Calculated properties

Experiment gives SnS2 (P-3m1) a formation enthalpy of -153.55 kJ/mol, or -0.53049 eV/atom (298 K). According to r2SCAN+rVV10, rhombohedral SnS$_2$ in R-3m, No. 166 has a formation energy of -0.52 eV per atom.
According to r2SCAN, rhombohedral AgVO$_3$ in R-3, No. 148 has a formation energy of -1.83 eV per atom.
According to r2SCAN, Sm3Ga5HfO14 in P1 has a formation energy of -2.85 eV per atom.
At the r2SCAN+rVV10 level, La2ZnO4 in I4/mmm shows a formation energy of -3.09 eV per atom.
According to r2SCAN+rVV10, ZrTa2Mo in Fm-3m has a formation energy of 0.08 eV per atom.
At the r2SCAN level, cubic Sc$_4$Rh$_7$Ge$_6$ in Im-3m, No. 229 shows a formation energy of -0.98 eV per atom.
At the r2SCAN level, LuUC2 in R-3m shows a formation energy of -0.48 eV per atom.
According to r2SCAN, trigonal BaInSnH in P3m1, No. 156 has a formation energy of -0.59 eV per atom.
At the r2SCAN level, orthorhombic Rb$_3$LuGe$_3$O$_9$ in C222$_1$, No. 20 shows a formation energy of -2.20 eV per atom.
At the r2SCAN level, monoclinic InGa$_5$B$_2$O$_{12}$ in P2$_1$/m, No. 11 shows a formation energy of -2.16 eV per atom.
At the r2SCAN level, hexagonal ThPtP in P-6m2, No. 187 shows a formation energy of -1.49 eV per atom.
At the r2SCAN level, orthorhombic Sc$_3$Ti$_4$Ta$_3$O$_{20}$ in Cmmm, No. 65 shows a formation energy of -3.39 eV per atom.
According to r2SCAN+rVV10, monoclinic NaSn$_2$SbS$_4$ in Cm, No. 8 has a formation energy of -0.63 eV per atom.
According to r2SCAN, monoclinic CaReH$_8$ in Cm, No. 8 has a formation energy of -0.19 eV per atom.
According to PBE, tetragonal CaAu$_2$ in I4/mmm, No. 139 has a formation energy of -0.67 eV per atom.
According to r2SCAN, hexagonal Th$_2$BeAlSi$_2$ in P-6m2, No. 187 has a formation energy of -0.60 eV per atom.
At the r2SCAN+rVV10 level, rhombohedral LiAsTe$_2$ in R-3m, No. 166 shows a formation energy of -0.39 eV per atom.
At the r2SCAN+rVV10 level, rhombohedral KTl$_2$BiCl$_6$ in R-3, No. 148 shows a formation energy of -1.44 eV per atom.
According to r2SCAN, hexagonal ZrBeB in P-6m2, No. 187 has a formation energy of -0.63 eV per atom.
At the r2SCAN level, CoPtO2 in P63/mmc shows a formation energy of -1.07 eV per atom.
At the r2SCAN level, monoclinic Na$_2$B$_2$O$_3$(OH)$_2$ in C2, No. 5 shows a formation energy of -2.03 eV per atom.
According to r2SCAN, Ac2ZnGeO6 in Fm-3m has a formation energy of -2.81 eV per atom.
At the r2SCAN+rVV10 level, tetragonal Tl$_4$SrV$_2$O$_8$ in I4$_1$/a, No. 88 shows a formation energy of -2.09 eV per atom.
At the r2SCAN level, cubic ScMo$_2$ in Fd-3m, No. 227 shows a formation energy of 0.02 eV per atom.